Simulation summary

DFT-r2SCAN predicts that neutral Pd on the Ga site in GaPdRh [I4mm] (27-atom supercell) has a largest shift of a host atom of 0.119 Å. DFT-r2SCAN predicts that a neutral N interstitial in BaAuZnIn [R3m] (32-atom cell) has a largest shift of a host atom of 0.521 Å. DFT-r2SCAN gives a neutral H interstitial in Mo2Si3C5 [Cm] (30-atom cell) a largest shift of a host atom of 0.407 Å. DFT-PBEsol gives a neutral Sr interstitial in Ag2NiO2Se2Sr2 [I4/mmm] (36-atom supercell) (remark: doubtful) a largest shift of a host atom of 1.693 Å. DFT-r2SCAN gives neutral interstitial C in Pd4W [R-3m] (35-atom supercell) a largest shift of a host atom of 0.082 Å. DFT-r2SCAN predicts that neutral interstitial H in Ca2FeLaO6 [R-3] (40-atom supercell) (remark: not the ground state) has a largest shift of a host atom of 0.828 Å. DFT-r2SCAN gives neutral interstitial O in PPt8Y2 [Cm] (33-atom supercell) a largest shift of a host atom of 0.353 Å. DFT-r2SCAN predicts that neutral interstitial N in AlGa2Hf2 [Fdd2] (30-atom supercell) has a largest shift of a host atom of 0.257 Å. DFT-r2SCAN gives neutral interstitial H in Ba2CuIrO6 [I4/m] (30-atom supercell) (remark: not the ground state) a largest shift of a host atom of 0.325 Å. DFT-r2SCAN predicts that neutral Y on the Pd site (site 4 of 5) in Pd12TaY3 [P4/mmm] (32-atom supercell) has a largest shift of a host atom of 0.303 Å. DFT-HSE06 predicts that a neutral S interstitial in S4Se3Zn7 [Cm] (28-atom supercell) has a largest shift of a host atom of 1.024 Å. DFT-PBEsol predicts that a neutral Ga interstitial in GaIn5S8 [I-4] (28-atom supercell) has a largest shift of a host atom of 1.636 Å.